{"compound": "ZrSi₂", "space_group": "Cmcm", "system": "palladium diffusing by the vacancy mechanism, Si-site substitution with a V_Si partner, c < a < b setting", "method": "DFT (r2SCAN)", "remark": "this method missed its lab check", "Q at fixed vacancy concentration [eV]": 1.68}
{"compound": "Ru₂Al₃", "space_group": "I4/mmm", "system": "niobium diffusing by the vacancy mechanism, from substitutional Nb on the Ru sublattice plus an Ru vacancy, the most stable pair having Nb on an Al site", "method": "optB86b-vdW on r²SCAN geometries", "remark": "the same calculation in r2SCAN missed its lab check; an upper bound", "Q at fixed vacancy concentration [eV]": 2.83}
{"compound": "RuTi", "space_group": "Pm-3m", "system": "Re migration by the vacancy mechanism, on Ru's site, paired with a vacancy of Ru", "method": "DFT (r2SCAN)", "remark": "this method missed its lab check", "Q at fixed vacancy concentration [eV]": 4.82}
{"compound": "Ni₂Si", "space_group": "Pnma", "system": "tantalum diffusing by the vacancy mechanism, Ni sublattice, paired with V_Ni, lattice parameters b < a < c", "method": "DFT (r2SCAN)", "remark": "this method missed its lab check", "Q at fixed vacancy concentration [eV]": 1.50}
{"compound": "OsAl", "space_group": "Pm3̄m", "system": "potassium diffusing by the vacancy mechanism, substitutional on the Os site, paired with V_Os", "method": "RPBE on r²SCAN geometries", "remark": "the same calculation in r2SCAN missed its lab check; an upper bound", "Q at fixed vacancy concentration [eV]": 2.27}
{"compound": "TiSi₂", "space_group": "Fddd", "system": "calcium diffusing by the vacancy mechanism, substitutional on the Si site, paired with V_Si, lattice parameters a < b < c", "method": "RPBE on r²SCAN geometries", "remark": "the same calculation in r2SCAN missed its lab check", "Q at fixed vacancy concentration [eV]": 0.34}
{"compound": "IrAl", "space_group": "Pm3̄m", "system": "silicon diffusing by the vacancy mechanism, substitutional on the Ir site, paired with V_Ir", "method": "optB86b-vdW on r²SCAN geometries", "remark": "the same calculation in r2SCAN missed its lab check; an upper bound", "Q at fixed vacancy concentration [eV]": 3.59}
{"compound": "RuAl", "space_group": "Pm-3m", "system": "Ca migration by the vacancy mechanism, on Al's site, paired with a vacancy of Al", "method": "DFT (r2SCAN)", "remark": "this method missed its lab check; an upper bound; the vacancy wasn't relaxed in its final electronic state", "Q at fixed vacancy concentration [eV]": 3.09}